Calculated properties

formula; space group; functional; dE_g/dP [meV/GPa]; computed V(dE_g/dV) [eV]; computed change in the smallest direct energy gap per unit volumetric strain [eV]; d(log moment)/d(log volume); bulk modulus [GPa]
MnLaBaTe4; P21/m; r2SCAN+rVV10; -20.0; 0.70; 0.78; 0.14; 35.2